DFT results

hafnium chromium nitride (Hf3CrN4) in R-3m by WC → theoretical Eg 0.00 eV
PbSnGe4Si10 in Amm2, (010) biaxial strain, ε = +1.5% by GLLB-SC → theoretical lowest direct bandgap 0.591 eV
BaNbSbO6 in P312 by WC → mh* (harmonic average over directions) 1.875 mₑ
intermetallic Ta7Au6 in R-3m by EAM (force field) → modulus of rigidity (Hill average) 34.21 GPa, isotropic Young's modulus in the Voigt–Reuss–Hill (VRH) scheme 96.57 GPa, elastic tensor component C11 261.2 GPa, elastic tensor component C12 164.8 GPa, elastic tensor component C13 142.3 GPa, elastic tensor component C33 226.5 GPa